First-principles data

- BN (F-43m), vacancy of B next to interstitial H, charge 0, spin 1, about C3v symmetry, nucleus: H with 1 N at 1.02 Å, part of the defect, 2.02 Å from the atom with the most spin: hybrid DFT (HSE06) ¹H A-tensor principal component of least magnitude 1.54 MHz, median-magnitude eigenvalue of A(¹H) 1.54 MHz, ¹H principal hyperfine coupling constant (largest in magnitude) 1.60 MHz
- alpha-Al2O3 (R-3c), complex formed by H at an interstitial site and a substitutional Hf impurity at the Al site, charge +1, spin 1/2, about C1 symmetry, nucleus: H with 2 O at 1.78 to 2.03 Å, 1 Hf at 1.92 Å and 1 Al at 1.93 Å, part of the defect and with the most spin: hybrid DFT (HSE06) (remark: this charge is never the stable one) ¹H A-tensor principal component of least magnitude 1173 MHz, median-magnitude eigenvalue of A(¹H) 1174 MHz, ¹H principal hyperfine coupling constant (largest in magnitude) 1213 MHz